Calculated properties

TaVO₅ (space group Pnma)
functional: r2SCAN+D4
formation energy from the elements: -2.85 eV per atom

Si₃Te₅S (space group P2₁/c)
functional: DFT-r2SCAN
formation energy from the elements: -0.20 eV per atom

CuMg₁₄AlO₁₆ (space group Pmmm)
functional: DFT-HSE06
formation energy from the elements: -2.67 eV per atom

Ni₉In₇Ga₂ (space group P6/mmm)
functional: DFT-r2SCAN
formation energy from the elements: -0.26 eV per atom

SnTaO₃N (space group Cm)
functional: DFT-r2SCAN
formation energy from the elements: -1.97 eV per atom

KGeNbO₅ (space group Pnma)
functional: r2SCAN+rVV10
formation energy from the elements: -2.41 eV per atom

Pd₂Cu₃ (space group C2/m)
functional: DFT-r2SCAN
formation energy from the elements: -0.10 eV per atom

W2MoTc (space group Fm-3m)
functional: DFT-r2SCAN
formation energy from the elements: 0.02 eV per atom

AgCd2InS4 (space group I-4)
functional: r2SCAN+rVV10
formation energy from the elements: -0.67 eV per atom

Ni(ClO₄)Cl (space group C2/c)
functional: r2SCAN+U
formation energy from the elements: -0.36 eV per atom

ZnGaGeN₃ (space group P2), NSP calculation
functional: DFT-HSE06
formation energy from the elements: -0.29 eV per atom

SiS₂F₁₂ (space group Pnnm)
functional: r2SCAN+rVV10
formation energy from the elements: -2.35 eV per atom

Li₂CaO₂ (space group P3̄m1)
functional: DFT-r2SCAN
formation energy from the elements: -2.45 eV per atom

GeSiO₄ (space group Cmmm)
functional: r2SCAN+rVV10
formation energy from the elements: -2.41 eV per atom

GaAlBi₂ (space group I4̄2d)
functional: r2SCAN+rVV10
formation energy from the elements: 0.02 eV per atom

PaBi (space group R-3m)
functional: DFT-r2SCAN
formation energy from the elements: -0.26 eV per atom

ScHfN₂ (space group I4₁/amd)
functional: DFT-r2SCAN
formation energy from the elements: -2.11 eV per atom

chalcopyrite CdSnAs2 (space group I-42d)
functional: HSE06+D3
formation energy from the elements: -0.13 eV per atom
observed: formation enthalpy = -60.7 kJ/mol, or -0.157 eV/atom

scheelite-type LuVO4 (space group I41/a)
functional: DFT-r2SCAN
formation energy from the elements: -3.23 eV per atom

MgAlTi₆N₈ (space group Fm3̄m)
functional: DFT-PBEsol
formation energy from the elements: -1.71 eV per atom

ReFe3Si4 (space group P4/mmm)
functional: DFT-r2SCAN
formation energy from the elements: -0.16 eV per atom

FeCo₃Ni₂ (space group P6̄2m)
functional: DFT-r2SCAN
formation energy from the elements: -0.01 eV per atom

ZnTaWN₃ (space group R3m)
functional: r2SCAN+rVV10
formation energy from the elements: -0.72 eV per atom

Li₃Rh (space group P6₃/mmc)
functional: DFT-r2SCAN
formation energy from the elements: 0.08 eV per atom